Computed values

formula  symmetry  method  remark  energy of mixing from ScAg and ScCu in the Pm-3m structure [meV/atom]
cubic Sc2CuAg  Fm-3m  r2SCAN  doubtful: it includes the strain energy of another functional's geometry  23.80